Calculated properties

HSE run on 4H-silicon carbide, substitutional boron impurity at the silicon site paired with a substitutional vanadium impurity at the silicon site, in its lowest form at each charge (remark: not checked against measurements) finished: lowest principal value of the elastic dipole (positive if it expands the crystal) (charge 0) = -8.3 eV, middle principal value of the elastic dipole (positive if it expands the crystal) (charge 0) = -6.9 eV, highest principal value of the elastic dipole (positive if it expands the crystal) (charge 0) = -5.8 eV